{"formula": "amorphous GeSbSe (atomic ratio Ge:Sb:Se = 11:8:81)", "xc": "r2SCAN with HSE06's shift", "remark": "a learned potential made the glass; this method failed a lab check: Tauc gap, between like materials", "calculated Tauc gap [eV]": 1.62}
{"formula": "amorphous Si17Se83", "xc": "r2SCAN+D3", "remark": "a learned potential made the glass", "formation energy [eV/atom]": -0.166}
{"formula": "amorphous Hf–La–O–N (19.5 at.% Hf, 19.5 at.% La, 47 at.% O and 14 at.% N)", "xc": "r2SCAN with HSE06's shift", "remark": "a learned potential made the glass", "calculated Tauc gap [eV]": 3.68, "refractive index at 633 nm": 2.213}
{"formula": "amorphous Ge49Ga10Se41", "xc": "r2SCAN+rVV10", "remark": "a learned potential made the glass", "density [g/cm³]": 4.922, "Young's modulus [GPa]": 43.3, "mean coordination": 3.30, "mean bond length [Å]": 2.484, "formation energy [eV/atom]": -0.140}
{"formula": "amorphous Sb29Ge18Te53", "xc": "r2SCAN with HSE06's shift", "remark": "a learned potential made the glass", "refractive index at 1550 nm": 4.922}
{"formula": "amorphous Al43Hf30Si27 oxide", "xc": "r2SCAN", "remark": "a learned potential made the glass", "static dielectric constant": 9.17}
{"formula": "amorphous GaGeTe (atomic ratio Ga:Ge:Te = 11:26:63)", "xc": "r2SCAN with HSE06's shift", "remark": "a learned potential made the glass; this method failed a lab check: Tauc gap, between like materials", "calculated Tauc gap [eV]": 0.514}
{"formula": "amorphous Al84Hf16 oxide", "xc": "r2SCAN+rVV10", "remark": "a learned potential made the glass", "density [g/cm³]": 4.442, "Young's modulus [GPa]": 159, "mean coordination of the cations": 4.86, "mean bond length [Å]": 1.868, "formation energy [eV/atom]": -3.32}
{"formula": "amorphous Si–Mg–Y–Al–O–N (24.1 at.% Si, 6.6 at.% Mg, 4.3 at.% Y, 3.9 at.% Al, 48.8 at.% O and 12.2 at.% N)", "xc": "r2SCAN", "remark": "a learned potential made the glass", "static dielectric constant": 7.65}
{"formula": "amorphous Si–Mg–B–O (24.2 at.% Si, 10.4 at.% Mg, 2.6 at.% B and 62.8 at.% O)", "xc": "r2SCAN", "remark": "a learned potential made the glass", "static dielectric constant": 5.30}
{"formula": "amorphous Hf–Zr–Mg–O (17.4 at.% Hf, 10.1 at.% Zr, 8.7 at.% Mg and 63.8 at.% O)", "xc": "r2SCAN with HSE06's shift", "remark": "a learned potential made the glass", "calculated Tauc gap [eV]": 5.35, "refractive index at 633 nm": 2.058}
{"formula": "amorphous In–Zn–Al–O (24.2 at.% In, 12.3 at.% Zn, 5.9 at.% Al and 57.5 at.% O)", "xc": "r2SCAN+rVV10", "remark": "a learned potential made the glass", "density [g/cm³]": 6.155, "Young's modulus [GPa]": 109, "mean coordination of the cations": 5.11, "mean bond length [Å]": 2.076, "formation energy [eV/atom]": -1.93}
{"formula": "amorphous Hf–Ti–Al–O (12.9 at.% Hf, 12.9 at.% Ti, 9.1 at.% Al and 65.2 at.% O)", "xc": "r2SCAN with HSE06's shift", "remark": "a learned potential made the glass", "calculated Tauc gap [eV]": 4.28, "refractive index at 633 nm": 2.125}
{"formula": "amorphous GeSiAsTe (atomic ratio Ge:Si:As:Te = 16:9:9:66)", "xc": "r2SCAN+rVV10", "remark": "a learned potential made the glass", "density [g/cm³]": 5.128, "Young's modulus [GPa]": 20.4, "mean coordination": 2.61, "mean bond length [Å]": 2.625, "formation energy [eV/atom]": 0.0573}
{"formula": "amorphous Hf50Y39Si11 oxide", "xc": "r2SCAN", "remark": "a learned potential made the glass", "static dielectric constant": 17.0}
{"formula": "amorphous Sb57Te43", "xc": "r2SCAN+rVV10", "remark": "a learned potential made the glass", "density [g/cm³]": 5.996, "Young's modulus [GPa]": 24.1, "mean coordination": 2.81, "mean bond length [Å]": 2.907, "formation energy [eV/atom]": 0.0440}
{"formula": "amorphous Hf82Al10Mg8 oxynitride with 40% N", "xc": "r2SCAN+rVV10", "remark": "a learned potential made the glass", "density [g/cm³]": 8.948, "Young's modulus [GPa]": 162, "mean coordination of the cations": 5.67, "mean bond length [Å]": 2.104, "formation energy [eV/atom]": -2.80}
{"formula": "amorphous Sn–Mg–O (26.5 at.% Sn, 10.3 at.% Mg and 63.2 at.% O)", "xc": "r2SCAN with HSE06's shift", "remark": "a learned potential made the glass", "calculated Tauc gap [eV]": 2.68, "refractive index at 633 nm": 1.968}
{"formula": "amorphous Si–Zr–Al–O (18.2 at.% Si, 13.5 at.% Zr, 2 at.% Al and 66.3 at.% O)", "xc": "r2SCAN with HSE06's shift", "remark": "a learned potential made the glass", "calculated Tauc gap [eV]": 5.50, "refractive index at 633 nm": 1.758}
{"formula": "amorphous GeTeSe (atomic ratio Ge:Te:Se = 15:19:66)", "xc": "r2SCAN with HSE06's shift", "remark": "a learned potential made the glass", "refractive index at 1550 nm": 2.900}
{"formula": "amorphous Hf–Zr–Ti–O (22.7 at.% Hf, 7 at.% Zr, 3.7 at.% Ti and 66.7 at.% O)", "xc": "r2SCAN", "remark": "a learned potential made the glass", "static dielectric constant": 21.0}
{"formula": "amorphous Pb–Ge–Te–O (19 at.% Pb, 6.7 at.% Ge, 13.9 at.% Te and 60.3 at.% O)", "xc": "r2SCAN with HSE06's shift", "remark": "a learned potential made the glass", "calculated Tauc gap [eV]": 3.56, "refractive index at 633 nm": 2.139}
{"formula": "amorphous Hf84W16 oxide", "xc": "r2SCAN+rVV10", "remark": "a learned potential made the glass", "density [g/cm³]": 8.503, "Young's modulus [GPa]": 111, "mean coordination of the cations": 6.16, "mean bond length [Å]": 2.068, "formation energy [eV/atom]": -3.40}
{"formula": "amorphous Si–Ge–Zn–O (20.7 at.% Si, 11.5 at.% Ge, 1.7 at.% Zn and 66.1 at.% O)", "xc": "r2SCAN+rVV10", "remark": "a learned potential made the glass", "density [g/cm³]": 2.818, "Young's modulus [GPa]": 53.7, "mean coordination of the cations": 4.00, "mean bond length [Å]": 1.678, "formation energy [eV/atom]": -2.47}